Computed values

Compound  Space group  System  Functional  Remark  Surface formation energy [J/m2]
tetragonal Ba3IF5(001)  No. 129  -  r2SCAN  -  0.04
monoclinic Ag2Ga2SeS3(20-1)  No. 5  -  r2SCAN  -  0.43
monoclinic CsNbWO5F2(001)  No. 4  -  r2SCAN+rVV10  -  0.39
orthorhombic NbOsSi(112)  No. 62  -  r2SCAN  -  2.41
orthorhombic ZrZnGe(102)  No. 62  -  r2SCAN  -  1.44
monoclinic RbLiBa2Hg2Se2S2F2(010)  No. 12  -  r2SCAN+rVV10  may be polar  0.89
monoclinic bismuth oxide (Bi2O3)  No. 5  (10-1) facet  r2SCAN  -  0.31
tetragonal BaAu2O2(101)  No. 141  -  r2SCAN  -  0.77
Mg2CdS3  P-3m1  (10-11) surface  r2SCAN  -  0.61
monoclinic AuHf2(PO4)3(100)  No. 5  -  r2SCAN  -  0.72
Mg12Cu2Zn7  P-3  (10-10) surface  r2SCAN  -  0.81
cubic TiTc2Al(210)  No. 225  -  r2SCAN  -  2.19
tetragonal ScSF(101)  No. 131  -  r2SCAN  -  0.73
hexagonal KAu2(0001)  No. 191  -  r2SCAN+rVV10  -  0.55
La4Ir2O9  P321  (02-21) surface  r2SCAN  may be polar  1.11
Y3AlO6  R-3  (10-11) surface  r2SCAN  -  1.40